First-principles data

Q: What does r2SCAN give for orthorhombic Zr2Fe2Zn (space group Immm)?
A: The mean sphere-integrated spin moment per Fe atom is 2.04 Bohr magnetons.

Task: estimate the r²SCAN with spin–orbit coupling result for tetragonal MgZr3Mn2 (space group P4/mmm).
Answer: total spin magnetisation (μ₀M_spin) 0.49 T